| formula | symmetry | case | functional | remark | result |
|---|---|---|---|---|---|
| triclinic GaAlO3 | No. 1 | V_Ga^0 center (6-fold site), 30-atom cell, μi = μi(pure element) | DFT (PBE) | - | formation energy E_f 9.12 eV |
| Bi3SbTe6 | - | Sb_Te^0 center (site 1 of 6) in a sheet, supercell size: 20 atoms | DFT (PBEsol) | doubtful | net spin magnetic moment per cell 0.194 μB; maximum local spin moment 0.030 μB |